We ran PBEsol on HSE06 geometries on cadmium on the gallium site adjacent to iron on the gallium site in wurtzite GaN in P6_3mc, hexagonal (charge -1, spin 5/2, about Cs symmetry, nucleus: Ga with 4 N at 1.94 to 1.95 Å, 3.17 Å from the atom with the most spin, mean of 2 alike, the lower in isotropic coupling's size of 2 such) and found that its CQ(⁶⁹Ga) is 2.44 MHz and its site spin magnetisation (Voronoi-cell integration) is 0.012 electrons.